First-principles data

- otherwise unpassivated InSb(110) surface, reaction H* → H(g) (desorption of a radical) at a surface In atom, adjacent to a bare antimony site, in-plane cell area 1.80 nm²: r2SCAN+rVV10 pre-cleavage In-H bond length 1.74 Å